Computed values

Mo₃Si (Pm3̄n), suspended (110)-oriented film, 1.12 nm in thickness,, 13-atomic-layer slab, Si termination on both surfaces, 300 K, current ∥ [11̄0] by PBEsol + non-self-consistent spin-orbit coupling on rescaled r2SCAN geometries (remark: not checked against measurements) => ballistic conductance per width 6.07 G₀/nm, ballistic conductance per cross-sectional area 0.421 ×10¹⁵ S/m², ratio to the bulk's ballistic conductance per area 0.552, ratio to the bulk's conductivity (at the same constant relaxation time) 0.286
PtAl (P2₁3), suspended (100)-oriented film, 1.22 nm in thickness,, 10-atomic-layer slab, both sides Al/Pt-terminated and cleaved 0.92 Å above the next Al/Pt plane, top side covered by an ordered N overlayer (4.2 atoms nm⁻²), at 300 K, current parallel to the less conductive in-plane <100> axis by PBEsol on rescaled r2SCAN geometries (remark: not checked against measurements) => ballistic conductance per width (Fermi level shifted by -0.2 eV) 3.51 G₀/nm, ballistic conductance per width (Fermi level shifted by -0.1 eV) 3.28 G₀/nm, ballistic conductance per width (Fermi level shifted by +0.1 eV) 3.32 G₀/nm, ballistic conductance per width (Fermi level shifted by +0.2 eV) 4.02 G₀/nm
WSi₂ (I4/mmm), suspended (110)-oriented film, 4.09 nm in thickness,, 18-layer slab at 300 K, current in the [11̄1̄] direction by RPBE on rescaled r2SCAN geometries (remark: not checked against measurements) => ballistic conductance per width (Fermi level shifted by -0.2 eV) 13.9 G₀/nm, ballistic conductance per width (Fermi level shifted by -0.1 eV) 11.9 G₀/nm, ballistic conductance per width (Fermi level shifted by +0.1 eV) 12.5 G₀/nm, ballistic conductance per width (Fermi level shifted by +0.2 eV) 12.1 G₀/nm
Re (P6₃/mmc), suspended (0001)-oriented film, 0.89 nm in thickness,, 4-layer slab at 300 K, current in the [11̄00] direction by r2SCAN (remark: not checked against measurements) => ballistic conductance per width (Fermi level shifted by -0.2 eV) 15.9 G₀/nm, ballistic conductance per width (Fermi level shifted by -0.1 eV) 15.3 G₀/nm, ballistic conductance per width (Fermi level shifted by +0.1 eV) 12.2 G₀/nm, ballistic conductance per width (Fermi level shifted by +0.2 eV) 12.1 G₀/nm
NbP (I41md), free-standing 1.09 nm thick (112) film, 10 atomic layers, unlike faces with the top one Nb-terminated, with 3.4 O atoms/nm² adsorbed in an ordered layer on the top face, 300 K, current along [1-10] by r2SCAN (remark: not checked against measurements) => ballistic conductance per width 1.97 G₀/nm, ballistic conductance per cross-sectional area 0.139 ×10¹⁵ S/m², ratio to the bulk's ballistic conductance per area 2.11, ratio to the bulk's conductivity (at the same constant relaxation time) 0.639
TaP (I4₁md), suspended (001)-oriented film, 0.57 nm in thickness,, 4-atomic-layer asymmetric slab, ordered O adsorption on the Ta-terminated top side at 9 × 10¹⁴ atoms/cm², 300 K, conduction along the high-conductance in-plane <100> axis by PBEsol + non-self-consistent spin-orbit coupling on rescaled r2SCAN geometries (remark: not checked against measurements) => ballistic conductance per width 4.19 G₀/nm, ballistic conductance per cross-sectional area 0.573 ×10¹⁵ S/m², ratio to the bulk's ballistic conductance per area 16.0, ratio to the bulk's conductivity (at the same constant relaxation time) 21.4
OsAl (Pm3̄m), suspended (111)-oriented film, 1.82 nm in thickness,, 21-atomic-layer slab, Al termination on both surfaces, 300 K, current ∥ [101̄] by r2SCAN (remark: not checked against measurements) => ballistic conductance per width (Fermi level shifted by -0.2 eV) 21.3 G₀/nm, ballistic conductance per width (Fermi level shifted by -0.1 eV) 20.6 G₀/nm, ballistic conductance per width (Fermi level shifted by +0.1 eV) 19.1 G₀/nm, ballistic conductance per width (Fermi level shifted by +0.2 eV) 17.8 G₀/nm
MoP (P-6m2), free-standing 0.65 nm thick (11-20) film, 4 atomic layers, with 5.6 H atoms/nm² adsorbed in an ordered layer on the top face, 300 K, current along [0001] by r2SCAN (remark: not checked against measurements; magnetic here, unlike the bulk, perhaps spuriously; functionals differ widely on its moments) => ballistic conductance per width (Fermi level shifted by -0.2 eV) 4.69 G₀/nm, ballistic conductance per width (Fermi level shifted by -0.1 eV) 4.50 G₀/nm, ballistic conductance per width (Fermi level shifted by +0.1 eV) 4.48 G₀/nm, ballistic conductance per width (Fermi level shifted by +0.2 eV) 5.57 G₀/nm
PtAl₂ (Fm3̄m), suspended (110)-oriented film, 0.63 nm in thickness,, 3-layer slab at 300 K, current in the [11̄0] direction by PBEsol on rescaled r2SCAN geometries (remark: not checked against measurements) => ballistic conductance per width 5.89 G₀/nm, ballistic conductance per cross-sectional area 0.729 ×10¹⁵ S/m², ratio to the bulk's ballistic conductance per area 0.820, ratio to the bulk's conductivity (at the same constant relaxation time) 0.595
Pt2Si (I4/mmm), free-standing 0.2 nm thick (112) film, 1 atomic layer, 300 K, current along [11-1] by PBEsol + non-self-consistent spin-orbit coupling on rescaled r2SCAN geometries (remark: not checked against measurements) => ballistic conductance per width 2.66 G₀/nm, ballistic conductance per cross-sectional area 1.02 ×10¹⁵ S/m², ratio to the bulk's ballistic conductance per area 1.34, ratio to the bulk's conductivity (at the same constant relaxation time) 1.03
Cu₂Al₃ (P3̄m1), suspended (112̄0)-oriented film, 0.2 nm in thickness,, 1 atom thick, at 300 K, current in the [11̄00] direction by RPBE on rescaled r2SCAN geometries (remark: not checked against measurements) => ballistic conductance per width (Fermi level shifted by -0.2 eV) 3.06 G₀/nm, ballistic conductance per width (Fermi level shifted by -0.1 eV) 2.74 G₀/nm, ballistic conductance per width (Fermi level shifted by +0.1 eV) 2.22 G₀/nm, ballistic conductance per width (Fermi level shifted by +0.2 eV) 1.96 G₀/nm
CoSi (P2₁3), suspended (111)-oriented film, 0.76 nm in thickness,, asymmetric 12-layer slab, Co-terminated top cut 0.71 Å above the underlying Si layer, ordered N adlayer of 3 atoms nm⁻² on top, 300 K, transport direction [101̄] by PBEsol on rescaled r2SCAN geometries (remark: not checked against measurements; functionals differ widely on its moments) => ballistic conductance per width 2.60 G₀/nm, ballistic conductance per cross-sectional area 0.265 ×10¹⁵ S/m², ratio to the bulk's ballistic conductance per area 3.48, ratio to the bulk's conductivity (at the same constant relaxation time) 2.46, share of the ballistic conductance in the majority spin channel 59 %, ratio to the clean film's ballistic conductance (along the same crystal direction) 0.943